Calculated properties

amorphous WO3 with an OH density of 4.1 nm⁻², as a model of native W oxide, reaction O-H* + HfCl4 → O-HfCl3* + HCl at a full inhibitor layer of trimethoxy(propyl)silane (bound by Si(nPr)(OMe)3 + H* → SiC5H13O2* + CH4O; 2.0 per nm²), less one molecule per cell,, 1.46 nm² cell, gas at 10 Pa
functional: transition-state theory on rev-vdW-DF2//r2SCAN+rVV10
remark: not checked against measurements; one patch of a glass that a learned potential made; other bonds change too; with estimated vibrations
Arrhenius activation energy of the gaseous product's desorption step, 250 °C: 0.32 eV
250 °C desorption rate constant of the gaseous product, as log10(k/s⁻¹): 12.8

bare TiN(100), reaction RuCpEt(CO)2 → Ru(C5H5)Et(CO)* + CO* (RuCpEt(CO)2 = dicarbonyl(cyclopentadienyl)(ethyl)ruthenium) at a full inhibitor layer of acetic acid (bound by AcOH → C2H3O2* + ½ H2; 5.6 per nm²), less one molecule per cell,, 1.78 nm² cell, gas at 10 Pa
functional: transition-state theory on optB88-vdW//r2SCAN+rVV10
remark: not checked against measurements; the product can fall back, so it assumes a further step that takes 1 s; with estimated vibrations
log10 of net reaction events per site per second at 150 °C, disregarding competing reactions: -21.9
log10 of net reaction events per site per second at 250 °C, disregarding competing reactions: -19.9
log10 of net reaction events per site per second at 350 °C, disregarding competing reactions: -19.3

bare Ru(0001) surface, HfCl4 adsorbed on a full inhibitor layer of (dimethylamino)dimethyl(octyl)silane (bound by SiMe2(nOct)(NMe2) → SiC12H28N* + ½ H2; 1.9 per nm²), 1.57 nm² cell
functional: optB88-vdW//r2SCAN+rVV10
remark: not checked against measurements; it binds more strongly between the inhibitors; the inhibitors move aside, over an unknown barrier
energy change on adsorption of the intact molecule (negative if bound): -0.92 eV

bare W(110) surface, reaction MoO2(acac)2 → C10H13MoO6* + H* (by C-H scission; MoO2(acac)2 = bis(acetylacetonato)dioxomolybdenum) at a full inhibitor layer of acetylacetone (enol) (bound by Hacac → C5H7O2* + ½ H2; 2.7 per nm²), 1.48 nm² cell, gas at 10 Pa
functional: transition-state theory on r2SCAN+rVV10
remark: not checked against measurements; with estimated vibrations
log10 of the prefactor of the reaction from the adsorbed state in s⁻¹ at 250 °C: 8.8
log10 of the forward rate constant from the adsorbed state (s⁻¹) at 250 °C: -2.6

amorphous TiO2 with 4.1 OH per nm², carrying the product of Mo(C6H6)2 → Mo(C6H6)* + C6H6, reaction Mo(C6H6)* + H2 → Mo(H2)* + C6H6 (with the co-reactant's H-H bond parted), 1.46 nm² cell
functional: r2SCAN+rVV10
remark: one patch of a glass that a learned potential made; the precursor's own reaction is doubtful
d(Mo–H) of the new bond in the product: 1.70 Å

bare Cu(111), reaction Ru(EtCp)2 → C14H17Ru* + H* (by C-H scission; Ru(EtCp)2 = bis(ethylcyclopentadienyl)ruthenium) at a full inhibitor layer of octylphosphonic acid (bound by OctPO3H2 → PC8H18O3* + ½ H2; 5.4 per nm²), 1.48 nm² cell
functional: optB88-vdW//r2SCAN+rVV10
remark: not checked against measurements; a surface atom is drawn up, over an unknown barrier; from a constrained structure, not a true saddle; the inhibitors move aside, over an unknown barrier
TS energy relative to separated reactants: 6.01 eV
ΔE‡ (from the adsorbed state): 6.65 eV
ΔE_TS = E_TS(with inhibitor) − E_TS(without inhibitor), best site on each surface: 5.84 eV

disordered RuO2 on Ru(0001) with an OH density of 3.8 nm⁻² (ruthenium native-oxide model), bis(ethylcyclopentadienyl)ruthenium adsorbed on a full inhibitor layer of butylphosphonic acid (bound by BuPO3H2 + OH* → PC4H10O3* + H2O; 3.8 per nm²), less one molecule per cell,, 1.57 nm² cell
functional: optB88-vdW//r2SCAN+rVV10
remark: not checked against measurements; its electronic state is in doubt; one patch of a glass that a learned potential made; the reference layer relaxed to a lower form
energy change on adsorption of the intact molecule (negative if bound): -1.25 eV

bare Rh(111), reaction [C4H9S]* + MoO2Cl2 → Cl* + [C4H9S]MoO2Cl at a full inhibitor layer of butanethiol (bound by BuSH → C4H9S* + ½ H2; 7.0 per nm²), less one molecule per cell,, 0.99 nm² cell
functional: rev-vdW-DF2//r2SCAN+rVV10
remark: not checked against measurements; from a constrained structure, not a true saddle; its electronic state is in doubt; r2SCAN+rVV10's magnetism here may be an artefact; the reference layer relaxed to a lower form; the top may be a constrained point on the way into the layer
TS energy relative to separated reactants: 1.25 eV